Computed values

alpha-Al2O3 in R-3c, La on Al's site next to interstitial O, charge +2, spin 1, about C1 symmetry, nucleus: O with 3 Al at 1.85 to 1.94 Å, 1 O at 2.10 Å and 1 La at 2.25 Å, 2.1 Å from the atom with the most spin by DD-PBE0 on HSE06 geometries => ¹⁷O Fermi contact term -41.2 MHz, ¹⁷O dipolar hyperfine coupling T (A∥ = a$_{iso}$ + 2T) -27.9 MHz, ¹⁷O nuclear quadrupole coupling e²Qq/h -5.02 MHz, atomic spin population (Voronoi partitioning) 0.329 electrons
diamond(100)-(2×1) with each dimer atom capped by one H, etch step (*C)2(*CH)CH + H2O(g) → (*C)2(*CH)C(OH) + H2(g) (H2O replacing H), 1.01 nm² surface cell by r2SCAN+rVV10 (remark: its k-points omit Γ, so the gap may be too wide) => bottom of the slab's unoccupied states relative to vacuum at the end of the step, with any evolved gas removed -0.37 eV
monoclinic Ga$_2$O$_3$, fluorine–calcium complex (F$_{O}$–Ca$_{Ga}$), charge +1, spin 1/2, on the O site with 3 Ga at a mean 1.91 Å and the Ga site with 6 O at a mean 2.00 Å, about C1 symmetry, nucleus: F with 2 Ga at 1.90 to 2.18 Å and 1 Ca at 2.24 Å, part of the defect, 3.58 Å from the atom with the most spin by HSE06 hybrid DFT => atomic spin population (Voronoi partitioning) 0.000 electrons
zinc blende GaN with Sr on 4.17% of the cation sites and Zr on 4.17% of the cation sites, stress-free, one quasi-random Ga44Sr2Zr2N48 cell by DFT-LDA (remark: not checked against measurements) => cell parameter a 4.516 angstrom